Simulation summary

Calculations on an O atom (bonded to 2 Hf at 1.92 to 2.39 Å and 1 Y at 2.23 Å; bonded to the added Y; 0.8 Å into the monoclinic HfO2 from the interface) at Y on Hf's site (charge -1; 0.9 Å into the monoclinic HfO2 from the interface) in a stack of monoclinic HfO2(001) on amorphous SiO2 with PBEsol ΔSCF on HSE06 geometries (remark: atoms' shifts narrowly missed their lab check; one small model of the interface) yield an O 1s BE shift vs. the same atom without the defect of -0.44 eV, an initial-state component of the O 1s CLS vs. the same atom in the defect-free cell of -0.37 eV and a final-state contribution to the O 1s core-level shift relative to the same atom without the defect of -0.07 eV.

With harmonic transition-state theory on r2SCAN+rVV10//rev-vdW-DF2, we obtain for the reaction CH3CH2CH3* → CH3CH2CH2* + H* on Pt(111) (remark: the same calculation in rev-vdW-DF2 missed its lab check on barriers) a log10 k_fwd (s⁻¹) at 200 °C of 7.3, a log10 k_fwd (s⁻¹) at 300 °C of 8.1, a log10 k_fwd (s⁻¹) at 400 °C of 8.7, a log10 of the backward rate constant in site⁻¹ s⁻¹ at 300 °C and unit coverages of 5.6 and a log10 of the reactive sticking probability at 300 °C of -2.3.

Calculations on an O atom (neighbours Ga at 1.85 Å (which has 4 O), In at 2.10 Å (6 O), In at 2.24 Å (6 O)) in amorphous InGaO_x (In/Ga = 3/1) (defect-free, quenched sample 5, 1 eV broadening, energy scale calibrated to ZnO's measured peak) with r2SCAN with half a core hole (remark: such values missed their lab check; a learned potential made the glass) yield an onset energy of the oxygen K-edge NEXAFS spectrum at the 0.25 Mb level of 531.74 eV, an O K-edge XAS intensity-weighted average energy (IWAE, 528–548 eV) of 538.26 eV, an E_peak (O K-edge XAS, peak 1 of 4) of 534.1 eV, an energy of the 2nd of 4 peaks in the O K-edge XANES of 537.7 eV, an oxygen K-edge NEXAFS peak position (3rd peak out of 4) of 540.4 eV and an E_peak (O K-edge XAS, peak 4 of 4) of 544.6 eV.

With ωB97X-D3(BJ), we obtain for the gas-phase abstraction ScCp2Cl + H → ScCp2 + HCl a change in entropy from reactants to products at 298 K and 1 bar of 42.6 J/(mol K) and a ZPE correction to ΔH_rxn of 6.4 kJ mol⁻¹.

With DFT-r2SCAN, we obtain for a Zn atom (bonded to 4 O; 3.66 Å from the defect) at an O vacancy holding one H (charge -1; as H on metal; the missing O was bonded to 2 Ga and 1 Zn; nearest metals Ga at 1.5 Å, Ga at 1.6 Å, Zn at 2.0 Å, Ga at 3.5 Å and Zn at 3.5 Å) in In-Ga-Zn oxide (amorphous, 1:3:2 metal atomic ratio) (remark: not checked against measurements; a learned potential made the glass; metals trap two of the electrons, and in HSE06 such forms are almost never as stable as charge +1; without the cell's charged background, about 0.2 eV higher per unit of positive charge; with the core hole its sign may differ) an initial-state contribution to the Zn 1s binding energy shift from the average over Zn atoms in the defect-free film of 0.04 eV and an initial-state Zn 1s core-level binding energy shift relative to the same atom in the defect-free structure of -0.05 eV.

With harmonic transition-state theory on rev-vdW-DF2, we obtain for the reaction Ir(C2H4)2(acac)* → Ir(C2H4)2* + acac* on Ir(211) precovered with 2.2 Si per nm² (1.82 nm² cell, acac: acetylacetonate) (remark: this method missed its lab check on clean surfaces' barriers; may be too fast, as any rise to the separated fragments isn't counted) a log10 of the reactive sticking probability at 300 °C of 0.0.

With PBEsol on HSE06 geometries, we obtain for substitutional W in cubic diamond (C) (charge -1, spin 1/2, about D2d symmetry, nucleus: C with 4 C at 1.54 to 1.56 Å, 2.96 Å from the atom with the most spin, mean of 4 alike) a ¹³C Fermi contact term a of 3.37 MHz, a ¹³C anisotropic hyperfine parameter b (A∥ = a + 2b) of 0.69 MHz and a spin-up minus spin-down electron count in the atom's Voronoi cell of 0.006 electrons.

Calculations on an O atom (neighbours Ga at 1.84 Å (which has 4 O), Ga at 1.84 Å (4 O), In at 2.16 Å (6 O); 3.86 Å from the defect) at an O vacancy (charge 0; the missing O was bonded to 1 In and 2 Ga; nearest metals Ga at 1.4 Å, In at 1.9 Å, Ga at 2.2 Å, In at 3.6 Å and Ga at 3.7 Å) in amorphous InGaO_x (In/Ga = 1/1) with LAK with a full core hole on r2SCAN geometries (remark: such values missed their lab check; a learned potential made the glass) yield a shift in the O K-edge absorption threshold with respect to the same atom without the defect of 0.43 eV and a defect-induced shift of the same atom's O K-edge absorption centroid of 0.12 eV.

Calculations on an O vacancy close to the SiO2/Al0.25Ga0.75N interface for the two polar orientations of Al0.25Ga0.75N (1.4 Å into the amorphous SiO2 from interface 1, the metal face, (0001), of Al0.25Ga0.75N against SiO2, at a site bonded to 1 Ga + 2 Si) with TASK (remark: one site in one model; includes a wider rearrangement of the stack; not converged with the cell's size; the same calculation in HSE06 missed its lab check) yield a U_eff (q = -1) of -0.63 eV.

With PBEsol on r2SCAN+rVV10 geometries, we obtain for a free-standing rutile (P42/mnm) GeO2(110) slab with 4 cation layers (2×1 cell, with 1 × (3 O replaced by 2 N) on each face per 36 Å² cell) (remark: not checked against measurements) a surface energy γ (mean of both faces, relative to the crystal and free NH3 and H2O at 0 K) of 2.31 J/m², an energy relative to bulk rutile (P42/mnm) and free NH3 and H2O at 0 K of 645.7 meV per cation, a ΔE per 3 O → 2 N substitution (vs. bare film, NH3 in, H2O out, negative if favorable) of 2.932 eV and an absolute vacuum-level difference between the two surfaces of 0.01 eV.

Calculations on the etch step (*Ge)GeCl3 → *GeCl + GeCl2(g) (GeCl2 leaving; once the site has reacted with 2 HCl) on hydrogen-terminated germanium (111) with one Ge-H bond per top-layer atom (1.25 nm² cell) with r2SCAN+rVV10 yield a Ge-Cl distance at the transition state (a bond that the reaction forms) of 3.45 Å, a scissile Ge–Cl bond length in the transition structure of 2.33 Å and a TS bond distance of the Ge–Ge bond cleaved in the reaction of 3.90 Å.

Calculations on Fd-3m Ge_(1−x)O_x with x = 1.56% (6.8×10²⁰ substitutional O atoms per cm³) (periodic array of neutral dopants, at the undoped r2SCAN lattice, site symmetry mm2, no spin-orbit coupling, conduction band edge taken at L) with TASK on r2SCAN geometries (remark: not checked against measurements; another form is close in energy, and other methods may prefer it; its carriers are neither clearly free nor bound) yield a doping-induced shift of the fourth-lowest split conduction-band-edge level of 0.184 eV and a spectral weight of the fourth-lowest level into which the conduction band edge splits of 34 %.

With DFT-PBEsol, we obtain for the band of the scissor of NH2 bonded to N and Rh (one mode per cell) at the reacting site after the step N2H4 → NHNH2* + H* (N2H4 dissociates at a bond to H) on clean Rh(111) (1.0 nm² cell) (remark: not checked against measurements; the product may have lower forms) an infrared intensity per cell for polarization perpendicular to the surface of 19 km/mol.

Calculations on the band of the La-O stretch of O bonded to La and Mo (mixed with the antisymmetric La-O stretch of O bonded to three La and Mo; the lower in wavenumber of 2 such; 2 modes per cell) at the reacting site after the step MoO2Cl2 → MoO2Cl* + Cl* on bare hexagonal La2O3(0001) (1.2 nm² cell) with DFT-PBEsol (remark: not checked against measurements; the product may have lower forms; rough, from few k-points) yield an I_IR per cell (in-plane, x + y) of 22 km/mol.

Calculations on TiBr4 on Si-terminated C54 TiSi2(111) with a preadsorbed hydrogen density of 17.6 × 10¹⁴ atoms/cm² (1.36 nm² cell) with rev-vdW-DF2 (remark: the layer has a lower arrangement that the search missed; the search may have missed a lower arrangement of the layer; may include a further rebuilding of the surface; a rough estimate, and no saddle; the path's top lies elsewhere) yield an energy barrier for the molecule to penetrate the adlayer, relative to the gas phase of 0.23 eV.

Calculations on the vapor-phase ligand metathesis of CuI with Al(C2H5)3 giving Cu(C2H5) and Al(C2H5)2I with ωB97X-D3(BJ) yield a first reactant's reacting Cu–I bond length of 2.37 Å, a Mayer bond order of the reacting Cu-I bond in the first reactant of 1.04, a Cu partial charge in the first reactant (Hirshfeld scheme) of 0.36 e, a length of the reacting Al–C bond in the second reactant of 1.96 Å, an Al–C Mayer bond order in the second reactant (reacting bond) of 1.03 and a Hirshfeld charge at the Al center of the second reactant of 0.57 e.

Calculations on the Ag-vacancy pair (Ag_Zn–v_Zn) in wurtzite ZnO (#186) (charge -2, spin 1/2, about Cs symmetry, nucleus: Zn with 4 O at 1.89 to 2.00 Å, 2.96 Å from the atom with the most spin, mean of 2 alike) with PBEsol on HSE06 geometries yield a C_Q(⁶⁷Zn) of -15.4 MHz and a spin-up minus spin-down electron count in the atom's Voronoi cell of 0.006 electrons.

With DFT-r2SCAN, we obtain for a free-standing 1.97 nm diameter [111] nanowire of Ta (Im-3m) (48 atoms per repeat, 300 K, current along the wire) (remark: not checked against measurements; its moments are unsure; another spin state competes; the k-mesh may miscount a channel) a ballistic quantum conductance at ΔE_F = -0.2 eV of 28.7 G₀, a ballistic quantum conductance at ΔE_F = -0.1 eV of 26.9 G₀, a ballistic quantum conductance at ΔE_F = +0.1 eV of 28.5 G₀ and a ballistic quantum conductance at ΔE_F = +0.2 eV of 27.9 G₀.

With PBEsol on rescaled r2SCAN geometries (VASP), we obtain for Zr substituting for B at the (111) coherent twin boundary in BAs (#216) (a rotation twin, charge +1) (remark: not checked against measurements; uncertain by about 0.005 eV from the potential step across the fault) a dopant segregation energy at the site closest to the fault plane, taken from the side of the polar fault with the lower dopant energy, negative values meaning segregation is favored of 0.229 eV and a minimum segregation energy over sites near the planar fault, for the side of the polar fault on which the defect has the lower energy, negative if bound to the fault of -0.037 eV.

Calculations on the reaction O-H* + (O)2BCl* → (O)3B* + HCl (later ligand exchange; following O-H* + BCl3 → O-BCl2* + HCl and then O-H* + O-BCl2* → (O)2BCl* + HCl; the grafted B is bonded to two O and one OH of the surface) on hydroxylated α-Al2O3(0001), with 15.3 bridging OH per nm² (1.37 nm² cell) with r2SCAN+rVV10 yield a TS distance between the H and Cl atoms that become bonded of 1.88 Å, a TS bond length of the O–H bond that is cleaved of 1.02 Å, a TS bond length of the B–Cl bond that is cleaved of 2.54 Å and a lower bound on ν‡ (imaginary mode, absolute value) of 134 1/cm.

Calculations on Ca-Si co-doped h-BN-like Al0.67Sc0.33N (8.33% Ca, 8.33% Si of cation sites), constrained to be planar (stress-free, one quasi-random Al24Sc16Si4Ca4N48 cell) with HSE06 on r2SCAN+rVV10 geometries (remark: this method missed its lab check) yield a theoretical bandgap energy (counting any defect levels) of 2.62 eV.

Calculations on the gas-phase dissociative ionization e⁻ + Pt(MeCp)HMe2 → PtHMe2 + MeCp⁺ + 2 e⁻ with ωB97M-V//ωB97X-D3(BJ) (remark: not checked against measurements; a ground state's spin is unsure) yield a reaction threshold energy from thermochemistry at 0 K of 11.36 eV.

With r2SCAN with a full core hole, we obtain for an O atom (neighbours Zn at 1.96 Å (which has 4 O), In at 2.12 Å (6 O), In at 2.22 Å (6 O), In at 2.32 Å (5 O); 2.15 Å from the defect) at an O vacancy (charge 0; the missing O was bonded to 3 In and 1 Zn; nearest metals In at 1.8 Å, Zn at 2.1 Å, In at 2.3 Å, In at 2.3 Å and Ga at 3.3 Å) in amorphous In-Ga-Zn oxide (In:Ga:Zn = 2:1:1) (1 eV broadening, energy scale calibrated to ZnO's measured peak) (remark: such values missed their lab check; a learned potential made the glass) an onset energy of the oxygen K-edge NEXAFS spectrum at the 0.25 Mb level of 531.11 eV, an O K-edge XAS intensity-weighted average energy (IWAE, 528–548 eV) of 538.63 eV, an E_peak (O K-edge XAS, peak 1 of 3) of 532.7 eV, an energy of the 2nd of 3 peaks in the O K-edge XANES of 540.8 eV and an oxygen K-edge NEXAFS peak position (3rd peak out of 3) of 546.6 eV.

With LAK ΔSCF on r2SCAN geometries, we obtain for a Si atom (bonded to 3 O at 1.66 to 1.74 Å and 1 Ti at 2.78 Å; 1.2 Å from the defect's centre; 2.6 Å into the amorphous SiO2 from the electrode's outer plane) at an O vacancy (1.9 Å into the amorphous SiO2 from the electrode's outer plane) in a stack of a-SiO2 between two TiN(001) contacts (1.7 extra O/nm²) (remark: atoms' shifts narrowly missed their lab check; one small model of the interface; the oxide's binding energies are probably too high) a Si 2p XPS peak position in binding energy (E_F = 0, calibrated to one measured peak) of 101.71 eV.

With DFT-r2SCAN, we obtain for an O atom (bonded to 4 Zn; 2.91 Å from the defect) at interstitial H (charge +1; as a hydroxyl; nearest metals Zn at 2.3 Å, Zn at 2.3 Å, Zn at 2.6 Å, Zn at 2.6 Å and Zn at 2.7 Å) in amorphous InZnO_x (In/Zn = 1/5) (remark: such values missed their lab check; a learned potential made the glass) a C_Q (e²qQ/h) of ¹⁷O of -2.75 MHz and a quadrupolar asymmetry parameter η_Q of 0.42.

With DFT-r2SCAN, we obtain for the B-F pair (B_Be–F_O) in alpha-BeO (charge -2, C1 symmetry, atom: the defect's F, with 3 Be as neighbours) a highest local vibrational mode (LVM) frequency with only this atom allowed to move of 557 1/cm, a ν̃_E (intermediate-stiffness axis, all other atoms fixed) of 404 1/cm and a lowest principal Einstein frequency of the atom with the rest of the lattice held fixed of 386 1/cm.

Calculations on gaseous TiCl4(PH3) (name: tetrachloro(phosphine)titanium) with CCSD(T)//ωB97X-D3(BJ) (remark: not checked against measurements) yield a vertical ionization energy of 10.20 eV.

With r2SCAN+rVV10 with HSE06 band edges, we obtain for interstitial Zn in rock-salt PbSe (in the growth that favours it most, with chemical potentials relative to the elements of -0.32 eV for Zn) (remark: a lower state may be missing; not checked against measurements) a formation energy at the VBM for charge state +2 of 0.14 eV and an E_form (E_F at midgap) of 0.86 eV.

Calculations on an O atom (neighbours Ga at 1.94 Å (which has 4 O), In at 2.13 Å (5 O), In at 2.17 Å (4 O), In at 2.24 Å (6 O)) in In-Ga-Zn oxide (amorphous, 3:2:1 metal atomic ratio) (defect-free, quenched sample 2, 1 eV broadening, energy scale calibrated to ZnO's measured peak) with LAK with a full core hole on r2SCAN geometries (remark: such values missed their lab check; a learned potential made the glass) yield an onset energy of the oxygen K-edge NEXAFS spectrum at the 0.25 Mb level of 532.30 eV, an O K-edge XAS intensity-weighted average energy (IWAE, 528–548 eV) of 538.33 eV, an E_peak (O K-edge XAS, peak 1 of 3) of 533.7 eV, an energy of the 2nd of 3 peaks in the O K-edge XANES of 537.6 eV and an oxygen K-edge NEXAFS peak position (3rd peak out of 3) of 544.7 eV.

With DFT-PBEsol, we obtain for CoFe (Pm-3m) (in tension along [110], other stresses relaxed) (remark: past the first instability in PBEsol) a lowest normal-mode frequency of a small supercell at tensile strain ε = 15% (centre-of-mass translations omitted, negative for an unstable mode) of -0.71 THz and a lowest normal-mode frequency of a small supercell at tensile strain ε = 22.5% (centre-of-mass translations omitted, negative for an unstable mode) of -4.19 THz.

With optB88-vdW//rev-vdW-DF2, we obtain for the reaction Al(CH3CH(CH2)CH3)2(Cp)* → Al(CH3CH(CH2)CH3)2* + (Cp)* on Al/Cu-terminated η2-CuAl(001) (axes b < c < a) (remark: the same calculation in rev-vdW-DF2 missed its lab check) a saddle-point energy with respect to the gaseous reactant of -1.64 eV.

Calculations on a single H2 molecule on a pristine free-standing 1H-WS2 monolayer with RPBE-D3(0) on r2SCAN+rVV10 geometries (remark: r2SCAN+rVV10 missed its lab check on the few such cases measured; assumes that the spin changes freely; the gas bonds to the opening on its way, and may stay there; the molecule splits and forms again on the way; partly strain, at r2SCAN+rVV10's lattice constant) yield an energy barrier E_b for crossing the membrane from the physisorption well of 5.35 eV.